First-principles data

[PBEsol] ordered ZnS0.6Se0.4 [Imm2]: volume = 20.4 Å³ per atom
[TM] SrPb3Sb2O [Imm2]: volume = 28.0 Å³ per atom
[EAM (force field)] Cu1 Mg4 Ni3 [C2/m]: volume = 16.9 Å³ per atom
[MACE-MPA-0 (machine-learned potential)] CaPb2SnS4 [P2/m]: volume = 26.0 Å³ per atom
[r²SCAN+rVV10] Hf6 Hg1 Pb2 [P-62m]: volume = 22.1 Å³ per atom
[HSE06] Cl6 Cs2 K1 Mo1 [Fm-3m]: volume = 32.5 Å³ per atom
[PBEsol] CsRbNiBi2 [Cmcm]: volume = 36.0 Å³ per atom
[HSE06] chalcopyrite ZnGeSb2: volume = 28.6 Å³ per atom
[WC] ordered Hg0.25Zn0.75Te [Pmm2]: volume = 30.5 Å³ per atom
[r2SCAN] Ag1 F2 Ni1 [R-3m]: volume = 15.5 Å³ per atom
[r2SCAN] Mg3CdCu6Si2 [P3m1]: volume = 14.1 Å³ per atom
[PBEsol] Cd4ZnS5 [I-4]: volume = 23.6 Å³ per atom